near-interface oxygen vacancy in the a-HfO2/a-In2O3 stack with 2 Al substituted for 2 Hf next to the vacancy, depth in a-HfO2 = 5.4 Å, relative to interface 1 by r2SCAN (remark: one site in one model; a nearby site is lower; a lower state of another sort isn't counted; a lower structure may be missing; includes a wider rearrangement of the stack; not checked against measurements) → passivation reaction energy (negative if exothermic) exchanging atoms with fcc Al and hcp Hf (Fermi level at mid-gap of amorphous In2O3) 5.48 eV